the study of doping limits (r²SCAN, against HSE06's band edges) predicts that B2 Cd2 O5 [P1̄, no. 2] has an n-type doping limit below the conduction band minimum of 0.31 eV.
the study of doping limits (r²SCAN, against HSE06's band edges) predicts that Ba3 O4 Pt1 [P1̄, no. 2] has an n-type doping limit below the conduction band minimum of 0.70 eV.
the study of doping limits (r²SCAN+rVV10, against HSE06's band edges) gives AgMgGaTe3 [Cm] an n-type doping limit below the conduction band minimum of 0.33 eV and a p-type pinning energy relative to the VBM of 0.02 eV.
the study of doping limits (r²SCAN+rVV10, against HSE06's band edges) predicts that La1 Lu1 Se3 [Pnma, no. 62] has an n-type doping limit below the conduction band minimum of -0.66 eV and a p-type pinning energy relative to the VBM of -0.41 eV.
the study of doping limits (r²SCAN, against HSE06's band edges) gives Cu2HgGeTe2S2 [Fmm2] an n-type doping limit below the conduction band minimum of 0.07 eV and a p-type pinning energy relative to the VBM of -0.11 eV.
the study of doping limits (r²SCAN, against HSE06's band edges) predicts that In1 S2 Tl1 [C2/c, no. 15] has an n-type doping limit below the conduction band minimum of 0.40 eV.
the study of doping limits (r²SCAN, against HSE06's band edges) gives rock-salt YN [Fm-3m] an n-type doping limit below the conduction band minimum of -2.44 eV, a p-type pinning energy relative to the VBM of 0.07 eV and a doping limit (lesser of n-type and p-type) of -2.44 eV.
the study of doping limits (r²SCAN+rVV10, against HSE06's band edges) predicts that stannite Ag₂CdGeSe₄ has an n-type doping limit below the conduction band minimum of 0.15 eV, a p-type pinning energy relative to the VBM of 0.18 eV and a larger of the n-type and p-type doping limits of 0.18 eV.
the study of doping limits (r²SCAN, against HSE06's band edges) gives Cs3 Nb1 Te4 [Pnma, no. 62] an n-type doping limit below the conduction band minimum of -0.37 eV.
the study of doping limits (r²SCAN+rVV10, against HSE06's band edges) predicts that beta-SnSe has an n-type doping limit below the conduction band minimum of -0.05 eV and a p-type pinning energy relative to the VBM of -0.50 eV.
the study of doping limits (r²SCAN+rVV10, against HSE06's band edges) gives Ge1 S1 Se1 [Pmmn, no. 59] an n-type doping limit below the conduction band minimum of -0.33 eV.
the study of doping limits (r²SCAN, against HSE06's band edges) gives Cu4 O8 Ti3 [R3̄m, no. 166] an n-type doping limit below the conduction band minimum of 1.19 eV.
the study of doping limits (r²SCAN, against HSE06's band edges) predicts that Ge1 O6 Sn2 [P4̄2₁m, no. 113] has an n-type doping limit below the conduction band minimum of -1.98 eV and a p-type pinning energy relative to the VBM of 1.24 eV.
the study of doping limits (r²SCAN, against HSE06's band edges) gives Ba4 Hf1 O6 [R3̄c, no. 167] an n-type doping limit below the conduction band minimum of 0.57 eV.
the study of doping limits (r²SCAN, against HSE06's band edges) gives Al7 B1 N8 [Cm, no. 8] an n-type doping limit below the conduction band minimum of 0.97 eV.
the study of doping limits (r²SCAN+rVV10, against HSE06's band edges) predicts that Al25 Cu5 S39 Te1 [P1, no. 1] has an n-type doping limit below the conduction band minimum of 0.57 eV, a p-type pinning energy relative to the VBM of 0.79 eV and a doping limit (lesser of n-type and p-type) of 0.57 eV.